Simulation summary

HSEsol gives monoclinic Mg₃CrN₄ [C2/m] a computed VBM–CBM gap of 2.2 eV.
HSE06 predicts that tetragonal K₂TiFCl₄ [P4/mmm] has a computed VBM–CBM gap of 2.7 eV.